cubic CoAu3 [Pm-3m] (on the lattice of CoPt3) was studied in PBEsol (remark: doubtful), where its net magnetization equals 0.37 μB/atom.